Computed values

Task: estimate the r²SCAN+rVV10 result for TaMo2Te5I [Pmmn] (orbitals: I Mo Ta Te).
Answer: Mo d-projected weight of the lowest unoccupied states in a free-standing layer 71 %, relative Ta-s weight at the conduction band edge of the isolated layer 2 %, Ta d-projected weight of the lowest unoccupied states in a free-standing layer 8 %, relative Te-s weight at the conduction band edge of the isolated layer 0.00 % and monolayer CBM Te(p) fraction 13 %